Simulation summary

compound, symmetry, functional, unscreened plasma energy of the conduction electrons [eV], minimum unscreened ħω_p over polarizations [eV], lowest bulk plasmon energy [eV], plasmonic quality factor −ε_1/ε_2 at 633 nm, solar absorptance α_s (opaque) [%], fraction of daylight transmitted by a 10-nm-thick film [%]
Bi₄CaPd₆, P6̄m2, r2SCAN meta-GGA, 4.02, 3.70, 11.15, 0.44, 38, 36